Computed values

PET-MAD-S 1.6 (machine-learned potential) predicts that As4 Mg2 Si1 Sn1 (space group I-4) (+1% biaxial strain in the (100) plane) has an E_strained − E_unstrained of 1.206 meV per atom and an average of the two in-plane principal stresses (tension taken as positive) of 0.742 GPa.
PET-MAD-S 1.6 (machine-learned potential) predicts that Ag1 Cu1 F6 (space group P312) (+3.6% shear strain between [1-100] and [0001]) has an E_strained − E_unstrained of 0.942 meV per atom and a shear stress of 0.778 GPa.
PBEsol predicts that Al4 As5 Bi1 In2 (space group P3m1) (-1.5% biaxial strain in the (0001) plane) has an E_strained − E_unstrained of 4.870 meV per atom and an average of the two in-plane principal stresses (tension taken as positive) of -2.035 GPa.
Vashishta (force field) predicts that alpha-quartz silicon dioxide (+3.6% shear strain between [11-20] and [0001]) has an E_strained − E_unstrained of 1.625 meV per atom and a shear stress of 1.137 GPa.
PBEsol gives Hg2Zn3Te5 (space group I-4m2) (+3% biaxial strain in the (001) plane, other dimensions held) an E_strained − E_unstrained of 15.20 meV per atom and an average of the two in-plane principal stresses (tension taken as positive) of 2.644 GPa.
SevenNet-0 (machine-learned potential) gives tetragonal BaTiO3 (space group P4mm) (+5.4% shear strain between [100] and [001]) an E_strained − E_unstrained of 8.310 meV per atom and a shear stress of 4.098 GPa.
PBEsol gives BaMoS4 (space group I41/a) (+2.4% biaxial strain in the (001) plane) an E_strained − E_unstrained of 4.021 meV per atom and an average of the two in-plane principal stresses (tension taken as positive) of 1.009 GPa.
PBEsol gives Co6 Sb1 Si1 (space group P4/mmm) (-1.5% uniaxial strain along [001]) an E_strained − E_unstrained of 1.552 meV per atom and a uniaxial tensile stress (negative in compression) of -2.478 GPa.
EAM (force field) predicts that Ta7Co6 mu phase (+1% biaxial strain in the (0001) plane) has an E_strained − E_unstrained of 2.446 meV per atom and an average of the two in-plane principal stresses (tension taken as positive) of 2.645 GPa.
MACE-MPA-0 (machine-learned potential) predicts that BaZrPd2Sb2 (space group P-3m1) (+3% biaxial strain in the (0001) plane) has an E_strained − E_unstrained of 18.19 meV per atom and an average of the two in-plane principal stresses (tension taken as positive) of 3.687 GPa.
SevenNet-l3i5 (machine-learned potential) gives Ag7 O12 Pr1 (space group Im-3) (+2.25% uniaxial strain along [110]) an E_strained − E_unstrained of -3.379 meV per atom and a uniaxial tensile stress (negative in compression) of -1.069 GPa.
r2SCAN+D3(BJ) predicts that Hf3 Pt1 S2 Se6 (space group P2/m) (-1% uniaxial strain along [010]) has an E_strained − E_unstrained of 1.084 meV per atom and a uniaxial tensile stress (negative in compression) of -1.412 GPa.
PBEsol gives Cd2 Pb4 Se1 Te5 (space group C2/m) (-2% biaxial strain in the (001) plane) an E_strained − E_unstrained of 4.732 meV per atom and an average of the two in-plane principal stresses (tension taken as positive) of -1.265 GPa.
PET-MAD-S 1.6 (machine-learned potential) predicts that Cd1 F6 Li1 Rb2 (space group Fm-3m) (+0.5% biaxial strain in the (001) plane) has an E_strained − E_unstrained of 0.114 meV per atom and an average of the two in-plane principal stresses (tension taken as positive) of 0.268 GPa.
rev-vdW-DF2 predicts that Sn4GeS4Se6 (space group P3m1) (+3.6% uniaxial strain along [0001], other dimensions held) has an E_strained − E_unstrained of 2.112 meV per atom and a uniaxial tensile stress (negative in compression) of 0.812 GPa.
PET-OMat-S (machine-learned potential) gives Au3 Cu1 (space group Pm-3m) (+2% biaxial strain in the (110) plane) an E_strained − E_unstrained of 5.868 meV per atom and an average of the two in-plane principal stresses (tension taken as positive) of 2.939 GPa.